When V_Al in θ-Al₂O₃ (Al site with 4 O ligands, mean bond length 1.77 Å, net spin moment 3 μB when the charge is +2 and 2 μB when it is +1) is calculated with DD-r²SCAN (remark: the same atoms are lower as another defect; the spin is unsure; such values missed their lab check), the photon energy of vertical emission on electron capture at charge +2, if radiative is 5.68 eV and the vertical photoionization energy for hole emission from charge state +2 is 2.97 eV.
We ran DFT-HSE06 on Si on Hf's site next to a vacancy of O in monoclinic HfO2 in P21/c (on the O site with 3 Hf neighbours at a mean 2.08 Å, net spin 0 μB at charge -2 and 1 μB at charge -3, in a metastable form at charge -3) (remark: it has rearranged away from the named sites; one charge is never the lowest (negative U); the host also self-traps holes; such energies were too low in their lab check) and found that its classical (Franck-Condon) emission energy for radiative hole capture at charge -3 is 4.37 eV.
We ran HISS on Cr_Zn in cubic SZn (spin-polarized, total moment 3 μB at charge state +1 and 4 μB at charge state 0) (remark: such values missed their lab check) and found that its photon energy of vertical emission on electron capture at charge +1, if radiative is 2.58 eV, its E_opt (vertical), electron photoionization to the conduction band from charge 0 is 3.64 eV, its classical (Franck-Condon) emission energy for radiative hole capture at charge 0 is 0.28 eV and its vertical photoionization energy for hole emission from charge state +1 is 1.34 eV.
We ran DFT-r2SCAN on B_N in hexagonal BN (spin-polarized, total moment 1 μB at charge state +1 and 0 μB at charge state 0) (remark: such energies were too low in their lab check) and found that its photon energy of vertical emission on electron capture at charge +1, if radiative is 3.25 eV and its vertical photoionization energy for hole emission from charge state +1 is 1.54 eV.
We ran DD-r²SCAN on a W_In-V_Zn pair in GaInO₄Zn in P2/m (with an ordered cation distribution, In sublattice site surrounded by 6 O at 2.19 Å on average, net spin moment 1 μB when the charge is +2 and 0 μB when it is +1) (remark: such values missed their lab check) and found that its photon energy of vertical emission on electron capture at charge +2, if radiative is 1.42 eV and its vertical photoionization energy for hole emission from charge state +2 is 2.66 eV.
We ran DD-r²SCAN on Ni on La's site in hexagonal La2O3 in P-3m1 (net spin 2 μB at charge -1 and 1 μB at charge -2, in a metastable form at charge -2) (remark: it has rearranged away from the named sites; the host also self-traps holes; such values missed their lab check) and found that its classical (Franck-Condon) emission energy for radiative hole capture at charge -2 is 2.92 eV.
We ran DFT-r2SCAN on N_O in ordered Hf₀.₅Zr₀.₅O₂ in Pc (2Hf+1Zr-coordinated O site (mean 2.11 Å), net spin polarization 1 μB in the +2 charge state and 0 μB in the +1 charge state, +2 state taken in its metastable configuration) (remark: such energies were too low in their lab check) and found that its photon energy of vertical emission on electron capture at charge +2, if radiative is 2.30 eV.
When a Cᵢ-Hᵢ pair in 4H-CSi in P6₃mc (spin-polarized, total moment 0 μB at charge state +1 and 1 μB at charge state 0) is calculated with DFT-HSE06 (remark: such energies were too low in their lab check), the photon energy of vertical emission on electron capture at charge +1, if radiative is 1.31 eV, the E_opt (vertical), electron photoionization to the conduction band from charge 0 is 2.24 eV, the classical (Franck-Condon) emission energy for radiative hole capture at charge 0 is 0.90 eV and the vertical photoionization energy for hole emission from charge state +1 is 1.83 eV.
We ran DFT-r2SCAN on a N_Ge-Sn_Ge pair in diamond-cubic Ge in Fd-3m (spin-polarized, total moment 1 μB at charge state 0 and 0 μB at charge state -1) (remark: such energies were too low in their lab check) and found that its photon energy of vertical emission on electron capture at charge 0, if radiative is 0.09 eV and its vertical photoionization energy for hole emission from charge state 0 is 0.35 eV.
We ran HISS on a Be_Ga-V_Ga pair in hexagonal GaN (spin-polarized, total moment 2 μB at charge state 0 and 3 μB at charge state -1) (remark: the same atoms are lower as another defect; may be a broken-symmetry spin state; the spin is unsure; such values missed their lab check) and found that its photon energy of vertical emission on electron capture at charge 0, if radiative is 1.81 eV, its E_opt (vertical), electron photoionization to the conduction band from charge -1 is 3.21 eV, its classical (Franck-Condon) emission energy for radiative hole capture at charge -1 is 0.85 eV and its vertical photoionization energy for hole emission from charge state 0 is 2.25 eV.
When a P_Si-Sn_Si pair in α-quartz O₂Si (spin magnetic moments of 1 and 0 μB in charge states 0 and -1, respectively, metastable in charge state -1) is calculated with DFT-HSE06 (remark: such energies were too low in their lab check), the photon energy of vertical emission on electron capture at charge 0, if radiative is 0.97 eV, the E_opt (vertical), electron photoionization to the conduction band from charge -1 is 4.07 eV, the classical (Franck-Condon) emission energy for radiative hole capture at charge -1 is 3.76 eV and the vertical photoionization energy for hole emission from charge state 0 is 6.85 eV.
When Au_Ti in rutile (O₂Ti) (spin-polarized, total moment 0 μB at charge state +1 and 1 μB at charge state 0) is calculated with DFT-HSE06 (remark: one charge is never the lowest (negative U); depends on the cell's size; a lower state was found; such energies were too low in their lab check), the photon energy of vertical emission on electron capture at charge +1, if radiative is 0.59 eV and the E_opt (vertical), electron photoionization to the conduction band from charge 0 is 2.73 eV.
When Cu on Y's site in cubic Y2O3 in Ia-3 (on the Y site with 6 O neighbours at a mean 2.28 Å, net spin 2 μB at charge 0 and 1 μB at charge -1, in a metastable form at charge 0) is calculated with HISS (remark: such values missed their lab check), the photon energy of vertical emission on electron capture at charge 0, if radiative is 3.29 eV and the E_opt (vertical), electron photoionization to the conduction band from charge -1 is 5.96 eV.
When Ca on In's site in bixbyite In2O3 in Ia-3 (on the In site with 6 O neighbours at a mean 2.18 Å, net spin 1 μB at charge 0 and 0 μB at charge -1) is calculated with DD-r²SCAN (remark: the same atoms are lower as another defect; such values missed their lab check), the photon energy of vertical emission on electron capture at charge 0, if radiative is 1.00 eV.
When Au on Si's site in zinc-blende SiGe in F-43m (an ordered alloy, net spin 0 μB at charge -1 and 1 μB at charge -2) is calculated with DD-r²SCAN (remark: the spin is unsure; the same atoms are lower as another defect; such values missed their lab check), the photon energy of vertical emission on electron capture at charge -1, if radiative is 0.06 eV, the E_opt (vertical), electron photoionization to the conduction band from charge -2 is 0.25 eV, the classical (Franck-Condon) emission energy for radiative hole capture at charge -2 is 0.85 eV and the vertical photoionization energy for hole emission from charge state -1 is 1.04 eV.
We ran DFT-r2SCAN on Tc_Zr in monoclinic O₂Zr in P2₁/c (spin-polarized, total moment 2 μB at charge state +1 and 3 μB at charge state 0) (remark: the host also self-traps holes; such energies were too low in their lab check) and found that its classical (Franck-Condon) emission energy for radiative hole capture at charge 0 is 0.32 eV and its vertical photoionization energy for hole emission from charge state +1 is 2.88 eV.
We ran DFT-HSE06 on a vacancy of Ge in rutile GeO2 in P42/mnm (net spin 1 μB at charge -3 and 0 μB at charge -4) (remark: such energies were too low in their lab check) and found that its photon energy of vertical emission on electron capture at charge -3, if radiative is 0.21 eV, its E_opt (vertical), electron photoionization to the conduction band from charge -4 is 2.71 eV, its classical (Franck-Condon) emission energy for radiative hole capture at charge -4 is 1.06 eV and its vertical photoionization energy for hole emission from charge state -3 is 3.56 eV.
We ran DD-r²SCAN on a V_C-V_C pair in C in Fd-3m (spin-polarized, total moment 0 μB at charge state +2 and 1 μB at charge state +1) (remark: such values missed their lab check) and found that its photon energy of vertical emission on electron capture at charge +2, if radiative is 5.29 eV, its E_opt (vertical), electron photoionization to the conduction band from charge +1 is 5.52 eV, its classical (Franck-Condon) emission energy for radiative hole capture at charge +1 is 0.07 eV and its vertical photoionization energy for hole emission from charge state +2 is 0.30 eV.
We ran DD-r²SCAN on a Ca_Ga-V_O pair in monoclinic Ga₂O₃ (4 O around the Ga site (mean 1.84 Å) and 3 Ga around the O site (mean 1.91 Å), M = 1 μ_B for charge +2, 0 μ_B for charge +1, charge +1 in its metastable form) (remark: such values missed their lab check) and found that its photon energy of vertical emission on electron capture at charge +2, if radiative is 2.73 eV.
We ran HISS on a Si_Al-V_Al pair in wurtzite AlN in P6₃mc (spin-polarized, total moment 3 μB at charge state +1 and 2 μB at charge state 0) (remark: the spin is unsure; such values missed their lab check) and found that its photon energy of vertical emission on electron capture at charge +1, if radiative is 3.96 eV, its E_opt (vertical), electron photoionization to the conduction band from charge 0 is 5.59 eV, its classical (Franck-Condon) emission energy for radiative hole capture at charge 0 is 1.03 eV and its vertical photoionization energy for hole emission from charge state +1 is 2.66 eV.
We ran DD-r²SCAN on P on Se's site in zinc-blende ZnSe in F-43m (net spin 1 μB at charge 0 and 0 μB at charge -1) (remark: such values missed their lab check) and found that its photon energy of vertical emission on electron capture at charge 0, if radiative is 1.88 eV and its vertical photoionization energy for hole emission from charge state 0 is 0.93 eV.
We ran DD-r²SCAN on a Pt_Si-Sb_Si pair in Si-I (spin-polarized, total moment 1 μB at charge state 0 and 0 μB at charge state -1) (remark: the spin is unsure; such values missed their lab check) and found that its photon energy of vertical emission on electron capture at charge 0, if radiative is 0.06 eV, its E_opt (vertical), electron photoionization to the conduction band from charge -1 is 0.41 eV, its classical (Franck-Condon) emission energy for radiative hole capture at charge -1 is 0.74 eV and its vertical photoionization energy for hole emission from charge state 0 is 1.09 eV.
When V_Al in rhombohedral perovskite AlLaO₃ (spin-polarized, total moment 1 μB at charge state -2 and 0 μB at charge state -3) is calculated with DD-r²SCAN (remark: one charge is never the lowest (negative U); such values missed their lab check), the photon energy of vertical emission on electron capture at charge -2, if radiative is 3.38 eV, the E_opt (vertical), electron photoionization to the conduction band from charge -3 is 5.90 eV, the classical (Franck-Condon) emission energy for radiative hole capture at charge -3 is 0.35 eV and the vertical photoionization energy for hole emission from charge state -2 is 2.86 eV.
When N_O in rutile O₂Sn in P4₂/mnm (spin-polarized, total moment 2 μB at charge state +3 and 1 μB at charge state +2) is calculated with DFT-HSE06 (remark: it has rearranged away from the named sites; one charge is never the lowest (negative U); such energies were too low in their lab check), the photon energy of vertical emission on electron capture at charge +3, if radiative is 0.51 eV and the vertical photoionization energy for hole emission from charge state +3 is 2.35 eV.